crystal  space group  functional  avg. NN distance at the La site (6 neighbors) [Å]
La2Sc3GaN6  Pm  hybrid DFT (HSE06)  2.515
LaInCl6  C2/c  rev-vdW-DF2  2.791
monoclinic ScLaRu2O6  C2/m  DFT (r2SCAN)  2.567
monoclinic Na2YLaO4  P2/m  DFT-PBEsol  2.397
monoclinic La2SSe2  C2/m  DFT (r2SCAN)  2.992
monoclinic Ca2LaNbO6  C2/m  hybrid DFT (HSE06)  2.388